Calculated properties

r²SCAN run on Ag₂HgSnSTe₃ in Cm, under biaxial strain of -1.6% in the (010) plane finished: elastic strain energy = 3.204 meV atom⁻¹, mean in-plane stress σ∥ (positive = tensile) = -1.002 GPa
MACE-MPA-0 (machine-learned potential) run on Rb₂LiCrI₆ in P3̄m1, -2.25% biaxial strain in (0001), no Poisson relaxation finished: elastic strain energy = 3.145 meV atom⁻¹, mean in-plane stress σ∥ (positive = tensile) = -0.598 GPa
PET-OMat-S (machine-learned potential) run on Ca3W2N6 in I4/mmm, -1% biaxial strain in the (001) plane finished: elastic strain energy = 3.007 meV atom⁻¹, mean in-plane stress σ∥ (positive = tensile) = -3.385 GPa
MEAM (force field) run on fct PtFe, under biaxial strain of -0.8% in the (001) plane (remark: not the ground state) finished: elastic strain energy = 1.170 meV atom⁻¹, mean in-plane stress σ∥ (positive = tensile) = -1.806 GPa
MACE-MPA-0 (machine-learned potential) run on Zr₈Rh₂FeNi in P42₁2, -2.25% biaxial strain in (001), no Poisson relaxation finished: elastic strain energy = 19.71 meV atom⁻¹, mean in-plane stress σ∥ (positive = tensile) = -7.635 GPa
r2SCAN+D3(BJ) run on Sn in Cmcm, +3% biaxial strain in the (001) plane finished: elastic strain energy = 17.63 meV atom⁻¹, mean in-plane stress σ∥ (positive = tensile) = 2.363 GPa
GGA-PBEsol run on Na₃TaF₈ (sodium octafluorotantalate) in C2/c, under biaxial strain of +1% in the (100) plane finished: elastic strain energy = 0.174 meV atom⁻¹, mean in-plane stress σ∥ (positive = tensile) = 0.667 GPa
HSE run on Cu₂ZnSi₂ in C2/m, under biaxial strain of -2% in the (001) plane (remark: doubtful) finished: elastic strain energy = 6.618 meV atom⁻¹
PET-OMAD-S (machine-learned potential) run on ordered Ta₀.₅Nb₀.₅Rh₃ in P4/mmm, under biaxial strain of -1.5% in the (001) plane finished: elastic strain energy = 8.663 meV atom⁻¹, mean in-plane stress σ∥ (positive = tensile) = -6.719 GPa
rigid-ion Morse (force field) run on Ba3SrNi4O8 in Imm2, -1% uniaxial strain along [001] (remark: doubtful: it relaxed to a cell whose proportions differ from the given one's by over 8%) finished: elastic strain energy = 0.371 meV atom⁻¹, uniaxial tensile stress (negative in compression) = -0.706 GPa
PET-OMAD-S (machine-learned potential) run on Be3Hg3SeTe5 in P3m1, +2% uniaxial strain along [0001] finished: elastic strain energy = 3.085 meV atom⁻¹, uniaxial tensile stress (negative in compression) = 1.833 GPa
PET-OMat-S (machine-learned potential) run on MnAl2Ge in Cmcm, +3% biaxial strain in the (010) plane (remark: doubtful: it relaxed to a cell whose proportions differ from the given one's by over 8%) finished: elastic strain energy = 14.01 meV atom⁻¹, mean in-plane stress σ∥ (positive = tensile) = 4.628 GPa
MACE-MPA-0 (machine-learned potential) run on BaCu₂SnGe in I4mm, under biaxial strain of +1.2% in the (001) plane finished: elastic strain energy = 1.562 meV atom⁻¹, mean in-plane stress σ∥ (positive = tensile) = 0.931 GPa
MACE-MPA-0+D3(BJ) (machine-learned potential) run on PNO2F6 in C2/m, +2% biaxial strain in the (001) plane, other dimensions held finished: elastic strain energy = 0.616 meV atom⁻¹, mean in-plane stress σ∥ (positive = tensile) = 0.353 GPa
SevenNet-0 (machine-learned potential) run on ordered Hf₀.₅Zr₀.₅Ga in C2, under biaxial strain of -3% in the (100) plane finished: elastic strain energy = 17.60 meV atom⁻¹, mean in-plane stress σ∥ (positive = tensile) = -5.196 GPa
PET-MAD-S 1.6 (machine-learned potential) run on La4GeSi3 in Pmm2, +0.75% biaxial strain in the (001) plane finished: elastic strain energy = 1.100 meV atom⁻¹, mean in-plane stress σ∥ (positive = tensile) = 0.906 GPa
non-SCC DFTB (tight binding) run on coesite (SiO2) in C2/c, -2.4% uniaxial strain along [001], other dimensions held finished: elastic strain energy = 2.951 meV atom⁻¹, uniaxial tensile stress (negative in compression) = -3.425 GPa
MACE-MPA-0 (machine-learned potential) run on PdNi₃B₂ in Fmm2, +2% strain along the [100] axis, no transverse cell relaxation finished: elastic strain energy = 4.035 meV atom⁻¹, uniaxial tensile stress (negative in compression) = 6.583 GPa
MACE-MPA-0 (machine-learned potential) run on Rb₂MgMnF₆ in P4/mmm, under biaxial strain of +0.5% in the (001) plane (remark: not the ground state) finished: elastic strain energy = 0.270 meV atom⁻¹, mean in-plane stress σ∥ (positive = tensile) = 0.562 GPa
r2SCAN+rVV10 run on BN in P-6m2, +3% uniaxial strain along [1-100], other dimensions held finished: elastic strain energy = 21.56 meV atom⁻¹, uniaxial tensile stress (negative in compression) = 26.11 GPa
r²SCAN run on Pd₇Al in I4/mmm, under biaxial strain of -0.8% in the (001) plane (remark: doubtful) finished: elastic strain energy = 0.741 meV atom⁻¹
GGA-PBEsol run on BeCdHgSe3 in P3m1, +1% biaxial strain in the (0001) plane finished: elastic strain energy = 1.145 meV atom⁻¹, mean in-plane stress σ∥ (positive = tensile) = 0.821 GPa
rev-vdW-DF2 run on Te₂I (ditellurium iodide) in C2/m, applied [001]–[010] shear of +4.5% finished: elastic strain energy = 3.232 meV atom⁻¹, shearing stress = 0.602 GPa
PET-OMat-S (machine-learned potential) run on FePt₄Zn in P4/mmm, under biaxial strain of -3% in the (001) plane finished: elastic strain energy = 22.00 meV atom⁻¹, mean in-plane stress σ∥ (positive = tensile) = -8.685 GPa
PET-OMat-S (machine-learned potential) run on Mn3Sn2 in Pnma, -0.75% biaxial strain in the (001) plane finished: elastic strain energy = 0.783 meV atom⁻¹, mean in-plane stress σ∥ (positive = tensile) = -0.967 GPa
EAM (force field) run on alpha-elemental magnesium, +3% biaxial strain in (0001), no Poisson relaxation finished: elastic strain energy = 12.63 meV atom⁻¹, mean in-plane stress σ∥ (positive = tensile) = 2.854 GPa
MACE-MPA-0 (machine-learned potential) run on ordered Hf₀.₅Ti₁.₅CN in Pmmm, under biaxial strain of +0.5% in the (001) plane finished: elastic strain energy = 0.976 meV atom⁻¹, mean in-plane stress σ∥ (positive = tensile) = 2.959 GPa
HISS run on TaCo₂Ni in I4̄m2, applied [100]–[001] shear of +3% (remark: doubtful) finished: elastic strain energy = 4.866 meV atom⁻¹, shearing stress = 4.033 GPa
GGA-PBEsol run on Li₂ZnTi₃O₈ in P2₁3, under biaxial strain of +1.6% in the (001) plane finished: elastic strain energy = 2.773 meV atom⁻¹, mean in-plane stress σ∥ (positive = tensile) = 2.654 GPa
GGA-PBEsol run on WO3 in Pbcn, -1% biaxial strain in the (001) plane finished: elastic strain energy = 0.839 meV atom⁻¹, mean in-plane stress σ∥ (positive = tensile) = -1.012 GPa
PET-MAD-S 1.6+D3(BJ) (machine-learned potential) run on In₄Ga₂Te₃Se₃ in P3m1, under biaxial strain of -1.2% in the (0001) plane finished: elastic strain energy = 2.266 meV atom⁻¹, mean in-plane stress σ∥ (positive = tensile) = -0.996 GPa
r2SCAN+D3(BJ) run on ZrPt₂S₆ in C2/m, -0.5% strain applied along the [010] axis finished: elastic strain energy = 0.273 meV atom⁻¹, uniaxial tensile stress (negative in compression) = -0.833 GPa